Simulation summary

Crystal  Symmetry  Case  Method  Remark  Result
Cu4CdZnSn2S8  P-42m  (110) surface, ending in half a plane of Cu4S4 over CdZnSn2S4  r²SCAN  -  mean surface energy 0.48 J/m²; mean tensile surface stress averaged over directions 0.5 N/m
NaCdAs  Pnma  Na vacancy, in the growth that favours it most  r2SCAN with HSE06 band edges  -  formation energy with Fermi level in mid gap 0.55 eV
La(CN2)F  Cmcm  F self-interstitial, in equilibrium with the phases into which the crystal would decompose  r2SCAN with HSE06 band edges  -  formation energy with Fermi level at valence band top (charge +1) 5.55 eV; formation energy with Fermi level at valence band top (charge 0) 5.32 eV; formation energy with Fermi level at valence band top (charge -1) 5.60 eV
Ho2SbO2(101) surface  I4/mmm  a half layer of Sb termination above O  r²SCAN  -  surface energy 0.84 J/m2
AgCu2PS4(001) surface  I-42m  a half layer of Cu termination above 2 S  r²SCAN  -  tensile surface stress averaged over directions 0.0 N/m
Mg2Si2As3P  C2  Si vacancy  r2SCAN with HSE06 band edges  further charges may be stable  transition level above valence band (+2/+1) 0.53 eV; transition level below conduction band (+2/+1) 1.31 eV; transition level above valence band (+1/0) 0.61 eV; transition level below conduction band (+1/0) 1.23 eV; transition level above valence band (0/-2) 1.64 eV; transition level below conduction band (0/-2) 0.20 eV
A15 Cr3Ge  -  Ga in dilute solid solution  r²SCAN  it replaces Ge; with a chemical potential of -0.03 eV for the replaced atom  heat of solution from its element -0.05 eV
Sr6Pd5O15  C2  substitutional Cl on the O site, site 4c at 0.14 0.85 0.85  DD-RSH-CAM  -  transition level above valence band (+1/0) 1.83 eV; transition level below conduction band (+1/0) 1.91 eV
Ge  -  interstitial W diffusion, neutral  RPA+ on r2SCAN's orbitals  At the highest saddle the closed shell isn't the lowest electronic state; If the spin changes on the way, to 2 unpaired electrons, the barrier in r2SCAN in the smaller cell could be as low as 0.76 eV; If the spin changes on the way, to 4 unpaired electrons, the barrier in r2SCAN in the smaller cell could be as low as 0.84 eV; r2SCAN's gap at that k-point is only 0.20 eV in one structure, and the RPA is unsure at small gaps  migration barrier (in all three dimensions) 1.13 eV
α-Al2O3  -  C–Ga defect pair (C_Al–Ga_Al)  r²SCAN  C_Al–Ga_Al(-5) can rearrange into a lower defect; C_Al–Ga_Al(-5) has rearranged away from the named sites; the host may rearrange around C_Al–Ga_Al(-5); some electrons of C_Al–Ga_Al(-5) may be the host's own; C_Al–Ga_Al(-5) may not be converged; the host may rearrange around C_Al(-3); some electrons of Ga_Al(-2) may be the host's own  binding energy (positive if they attract) (C_Al(-3) + Ga_Al(-2) → C_Al–Ga_Al(-5)) 1.48 eV
BaSb2F8  C2/m  (11-1) surface, ending in F over 2 F  r2SCAN+rVV10  -  outer atoms move out from slab middle (F) -1.44 Å
β-Zn2P2O7  C2/m  substitutional N on the O site, site 2c at 0 0 0.5, in the growth that favours it most  r2SCAN with HSE06 band edges  -  formation energy with Fermi level at valence band top (charge +1) 2.04 eV; formation energy with Fermi level at valence band top (charge 0) 2.21 eV; formation energy with Fermi level at valence band top (charge -1) 4.04 eV